As measured, Co (Fm-3m) has a mean surface energy of 2.282 J/m² (high temperature, near melting point). According to LDA, the (001) surface of Co (space group Fm-3m) (6.9 Å film) (remark: doubtful: it includes the strain energy of another functional's geometry) has a surface energy of 3.2 J/m2.

According to PBEsol, the CNTaTi (11-20) surface (space group R3m) (film thickness 4.6 Å) has a surface energy of 3.4 J/m2.

At the SCAN level, the AlAs3GaIn (010) surface (space group Imm2) (film thickness 10.3 Å) (remark: doubtful: it includes the strain energy of another functional's geometry) shows a surface energy of 0.7 J/m2.

According to MACE-MPA-0 (machine-learned potential), the CdHg2Se6Zn3 (010) surface (space group Cm) (film thickness 19.0 Å) has a surface energy of 0.2 J/m2.

According to PBEsol, the GeSeSn2Te2 (11-20) surface (space group P3m1) (film thickness 6.4 Å) has a surface energy of 0.4 J/m2.

According to PBEsol, the AsCoMn (100) surface (space group P4/nmm) (film thickness 9.0 Å) has a surface energy of 1.8 J/m2.

According to r2SCAN, the Os2Si2Th (100) surface (space group I4/mmm) (film thickness 6.3 Å) has a surface energy of 2.5 J/m2.

According to PBE, the Mg3O4Zn (110) surface (space group P4/mmm) (film thickness 6.3 Å) (remark: doubtful: it includes the strain energy of another functional's geometry) has a surface energy of 0.8 J/m2.

At the r2SCAN level, the O4SiSn (010) surface (space group Cmmm) (film thickness 9.8 Å) (remark: doubtful: it includes the strain energy of another functional's geometry) shows a surface energy of 1.5 J/m2.

At the r2SCAN level, the (010) surface of Li3Al2GaO6 (space group C2/m) (12.8 Å film) shows a surface energy of 2.2 J/m2.

According to PET-OMat-S (machine-learned potential), the CrFe2 (10-10) surface (space group P-3m1) (film thickness 3.4 Å) has a surface energy of 2.8 J/m2.

According to PBEsol, the (11-20) surface of Ga2AlP2As (space group P3m1) (5.9 Å film) has a surface energy of 0.9 J/m2.